Calculated properties

Ti$_{4}$CN(100) surface (P2$_{1}$/c), Ti-terminated, with C beneath and, on the other side, Ti-terminated, with N beneath
functional: DFT (r2SCAN)
average surface formation energy: 2.81 J/m²
mean surface stress (f$_{xx}$ + f$_{yy}$)/2 (tension positive): 1.9 N/m

TlAlGeS3 (P21/m)
functional: DFT (r2SCAN)
E_above_hull: 59 meV per atom
cohesive energy per atom: 3.82 eV atom⁻¹
ρ: 4.84 g/cm³
heat of formation with spin-orbit effects included: -0.721 eV atom⁻¹

4H-SiC, F$_{\mathrm{i}}$–C$_{\mathrm{i}}$ pair
functional: DFT (r2SCAN)
remark: the host may rearrange around C_i–F_i(+3); the host may rearrange around C_i–F_i(+1)
(3+/+) charge transition level above the VBM: 0.23 eV

cubic Y$_{2}$O$_{3}$ (Ia-3), V$_{\mathrm{O}}$–Ca$_{\mathrm{Y}}$ pair
functional: DFT (r2SCAN)
(+/0) charge transition level above the VBM: 2.68 eV
(0/−) charge transition level above the VBM: 3.91 eV

CuTe$_{2}$I (P2$_{1}$/c)
functional: r2SCAN+rVV10
theoretical bandgap in the monolayer limit: 1.10 eV
theoretical smallest direct gap of the isolated layer: 1.38 eV
theoretical single-layer band gap including spin-orbit interaction: 1.04 eV

wurtzite-stannite Cu2ZnGeS4 (Pmn21, #31), Pm_Cu defect
functional: r2SCAN with HSE06 band edges
remark: further charges may be stable
ZPL of the conduction-band-to-defect transition (initial charge state +1): 0.92 eV
Franck–Condon shift for electron capture at charge +1: 0.62 eV
average phonon energy ⟨ħω⟩ for electron trapping at a defect of charge +1: 15 meV
lower bound on the electron–phonon coupling strength (Huang–Rhys S) for electron capture at defect charge +1: 40.7
classical NMP barrier (e⁻ capture, initial charge state +1): 0.04 eV

BaZnO$_{2}$ (P3$_{1}$21), Zn$_{\mathrm{i}}$
functional: hybrid DFT (HSE06)
remark: further charges may be stable
(2+/0) charge transition level above the VBM: 2.98 eV
(2+/0) charge transition level below the CBM: 0.96 eV

TiSn$_{3}$O$_{8}$ (Immm), Sn$_{\mathrm{i}}$
functional: r2SCAN with HSE06 band edges
remark: further charges may be stable
number of unpaired electrons in the +4 charge state: 0.00
number of unpaired electrons in the +3 charge state: 1
number of unpaired electrons in the +2 charge state: 0.00

Rb$_{2}$Se$_{2}$ (P-62m), H$_{\mathrm{i}}$
functional: r2SCAN+rVV10 with HSE06 band edges
remark: further charges may be stable
ZPL of the conduction-band-to-defect transition (initial charge state 0): 0.90 eV
Franck–Condon shift for electron capture at charge 0: 0.55 eV
average phonon energy ⟨ħω⟩ for electron trapping at a defect of charge 0: 23 meV
lower bound on the electron–phonon coupling strength (Huang–Rhys S) for electron capture at defect charge 0: 24.1
classical NMP barrier (e⁻ capture, initial charge state 0): 0.06 eV

Y2Ni2Ga (Immm), (001) surface, ending in Y over Ni2Ga
functional: DFT (r2SCAN)
shift of the outer Y atoms toward the vacuum, relative to the slab midplane: -0.16 Å

BN (F-43m), As hopping between interstitial positions, zinc-blende, singly negative
functional: hybrid DFT (HSE06)
three-dimensional migration energy: 6.89 eV

Bi$_{2}$O$_{2}$S (Pnnm), V$_{\mathrm{O}}$, in the growth that favours it most
functional: r2SCAN with HSE06 band edges
remark: further charges may be stable
defect formation energy ΔH$_{D}$,q (q = +2, E$_{F}$ = E$_{V}$): -1.85 eV
defect formation energy ΔH$_{D}$,q (q = 0, E$_{F}$ = E$_{V}$): 1.05 eV

SrSn(PO4)2 (C2/c), (311) surface, ending in half a plane of O over half a plane of O and O
functional: DFT (r2SCAN)
offset of occupied surface levels above the VB edge: 0.68 eV
bulk CBM minus lowest unoccupied surface-state energy: 0.36 eV
isotropic surface stress f (tensile positive): 1.4 N/m

MnSn$_{5}$Se$_{6}$(131) surface (C2/m), Se-terminated, with MnSn$_{5}$Se$_{4}$ beneath, from the bulk band edges
functional: r2SCAN+rVV10
electron affinity χ: 3.9 eV

TlCdBr$_{3}$(001) surface (Pnma), Br-terminated, with Tl beneath, from the bulk band edges
functional: r2SCAN+rVV10
ionization energy: 6.3 eV

CuPd$_{3}$O$_{8}$ (C2/m)
functional: r2SCAN+rVV10
electron affinity of the monolayer: 7.61 eV
layer thickness between outermost atomic planes: 2.07 Å
bulk interlayer spacing: 4.24 Å
shortest interlayer contact: 2.86 Å

Sr$_{2}$GaNbO$_{6}$(100) surface (I4/m), terminated by half a plane of O, with half a plane of O and Sr$_{2}$GaNbO$_{2}$ beneath
functional: DFT (r2SCAN)
offset of occupied surface levels above the VB edge: 0.49 eV
isotropic surface stress f (tensile positive): 0.3 N/m

monoclinic Ga$_{2}$O$_{3}$, Sn$_{\mathrm{Ga}}$–N$_{\mathrm{O}}$ pair
functional: hybrid DFT (HSE06)
total magnetisation (charge state +2): 0 μ_B
total magnetisation (charge state +1): 1 μ_B
total magnetisation (charge state 0): 0 μ_B

Mg2SnGeP4 (I-4)
functional: DFT (r2SCAN)
volume per atom: 24 Å3/atom

A-La$_{2}$O$_{3}$, V$_{\mathrm{La}}$–Y$_{\mathrm{La}}$ pair
functional: DFT (r2SCAN)
remark: the host may rearrange around Y_La–v_La(-1)
metastable (−/2−) charge transition level above the VBM: 1.25 eV

CoUS3 (Pnma), neutral U vacancy, U-rich
functional: DFT (r2SCAN)
defect formation energy without geometry optimisation: 7.27 eV
total magnetic moment change ΔM: -6 μ_B

BaSF (C2/m), (111) surface, ending in SF over 2 Ba, from the bulk band edges
functional: hybrid DFT (HSE06)
ionization energy: 5.0 eV

Bi$_{3}$SbO$_{7}$ (P-1), Sn$_{\mathrm{Bi}}$, site 2i at 0.26 0.54 0.37
functional: hybrid DFT (HSE06)
(+/−) charge transition level above the VBM: 1.58 eV
(+/−) charge transition level below the CBM: 1.95 eV

KY$_{2}$CuS$_{4}$(001) surface (Cmcm), S-terminated, with Y beneath, from the bulk band edges
functional: DFT (r2SCAN)
ionization energy: 5.1 eV